Simulation summary

At the r2SCAN level, AgAuZn (P-6m2) shows a D(E_F) of 0.27 per eV per atom.
According to r2SCAN, InLa₂Rh (Pnma) has a D(E_F) of 0.84 per eV per atom.
At the r2SCAN level, Al₅Rh₆Zn (Cmmm) shows a D(E_F) of 0.14 per eV per atom.
At the r2SCAN level, AlAu₄Mg₂Zn (R-3m) shows a D(E_F) of 0.26 per eV per atom.
At the r2SCAN level, GaSc₂Zn₁₆ (R3m) shows a D(E_F) of 0.19 per eV per atom.
At the r2SCAN level, TiCrPd6 (P4/mmm) shows a D(E_F) of 0.91 per eV per atom.
At the r2SCAN level, B₂Cr₂Ir (Pnnm) shows a D(E_F) of 0.42 per eV per atom.
According to r2SCAN, FeRh2 (Cm) has a D(E_F) of 0.78 per eV per atom.